r²SCAN run on rock-salt MgO, K_Mg center, charge -1 finished: K off-site displacement Δr = 0.00 Å